{"formula": "intermetallic ZrTiCrMn3", "sg": "No. 186", "case": "double counting: fixed, bands: pbesol, kelvin: 600", "xc": "PBEsol+DMFT at 600 K with a fixed double counting, paramagnetic", "PM-state E_gap (DMFT) [eV]": 0.0, "m*/m_DFT from DMFT": 2.10, "DMFT electronic specific heat coefficient per formula unit [mJ/(mol K²)]": 51.9, "DMFT long-time local moment along one axis in the paramagnetic state, maximum over sites [Bohr magnetons]": 1.20, "largest DMFT instantaneous local moment m_inst along the spin quantisation axis [Bohr magnetons]": 2.44}
{"formula": "LiCuMn3Se4", "sg": "P-43m", "xc": "DFT-HSE06", "calculated bandgap energy [eV]": 3.08}
{"formula": "Ti3Ta3N5", "sg": "P63mc", "xc": "DFT-r2SCAN", "bulk elastic modulus [GPa]": 305}
{"formula": "CsRb2I2", "sg": "P-3m1", "case": "(0001) surface", "xc": "r2SCAN+rVV10", "specific surface energy [J/m2]": 0.17}
{"formula": "Ni2Si3O12C2", "sg": "No. 12", "xc": "r2SCAN+U", "crystal density [g/cm3]": 3.80, "ΔE vs. competing phases [meV atom⁻¹]": 256}
{"formula": "NaFeAs (sodium iron arsenide)", "sg": "No. 129", "xc": "DFT-r2SCAN", "net magnetization [μB/atom]": 0.00}
{"formula": "yttrium titanium fluoride (Y4TiF16)", "sg": "No. 4", "xc": "r2SCAN+rVV10", "volume [Å³/atom]": 13.2}
{"formula": "indium niobium sulfide (In3NbS6)", "sg": "No. 156", "xc": "r2SCAN+rVV10", "formation energy from the elements [eV/atom]": -0.90}
{"formula": "Ga2Ge2O12C2", "sg": "No. 15", "xc": "r2SCAN+rVV10", "net magnetization [μB/atom]": 0.00}
{"formula": "barium manganese iron oxide (BaMnFe4O8)", "sg": "No. 162", "xc": "r2SCAN+U", "crystal density [g/cm3]": 4.95, "ΔE vs. competing phases [meV atom⁻¹]": 30}
{"formula": "GeWO4", "sg": "No. 52", "xc": "DFT-r2SCAN", "net magnetization [μB/atom]": 0.00}
{"formula": "gadolinium gallium oxide (GdGaO2)", "sg": "No. 4", "xc": "DFT-r2SCAN", "formation energy from the elements [eV/atom]": -2.71}
{"formula": "scandium indium oxide (ScInO3)", "sg": "No. 148", "xc": "derived from DFT (r2SCAN)", "Eg (r2SCAN starting point of G0W0) [eV]": 3.90}
{"formula": "yttrium zinc tantalum nitride (Y2Zn2TaN5)", "sg": "No. 8", "xc": "DFT-r2SCAN", "formation energy from the elements [eV/atom]": -1.16}
{"formula": "Hf2Ti3Co8In3", "sg": "Pm-3m", "case": "double counting: fixed, bands: r2scan, kelvin: 600", "xc": "r2SCAN+DMFT at 600 K with a fixed double counting, paramagnetic", "PM-state E_gap (DMFT) [eV]": 0.0, "DMFT long-time local moment along one axis in the paramagnetic state, maximum over sites [Bohr magnetons]": 0.36, "largest DMFT instantaneous local moment m_inst along the spin quantisation axis [Bohr magnetons]": 1.56}
{"formula": "Cu2AgAsS4", "sg": "No. 31", "xc": "DFT-HSE06", "calculated bandgap energy [eV]": 1.31}
{"formula": "intermetallic ZrNbMn4(02-21)", "sg": "No. 160", "xc": "r2SCAN+rVV10", "specific surface energy [J/m2]": 2.28}
{"formula": "manganese cobalt germanide (MnCoGe2)", "sg": "No. 31", "xc": "DFT-r2SCAN", "volume [Å³/atom]": 14.1}
{"formula": "FeAs2O4", "sg": "No. 135", "xc": "r2SCAN+U+rVV10", "volume [Å³/atom]": 14.3}
{"formula": "vanadium nickel silicide (V3Ni2Si)", "sg": "No. 227", "case": "NM calculation", "xc": "DFT-r2SCAN", "crystal density [g/cm3]": 6.74, "atomisation energy per atom [eV/atom]": 4.97, "DOS at EF [per eV per atom]": 1.138}
{"formula": "CrHo2O2S4", "sg": "No. 2", "xc": "r2SCAN+rVV10", "remark": "4f moments left out; the magnetic order is undecided", "net magnetization [μB/atom]": 0.30}
{"formula": "In2CdGeAs4", "sg": "No. 121", "xc": "r2SCAN+rVV10", "formation energy from the elements [eV/atom]": -0.24}
{"formula": "CaF2-type cobalt disilicide", "xc": "DFT-PBEsol", "net magnetization [μB/atom]": 0.00}
{"formula": "TiBiSiO5", "sg": "No. 14", "xc": "r2SCAN+U+rVV10", "net magnetization [μB/atom]": 0.00}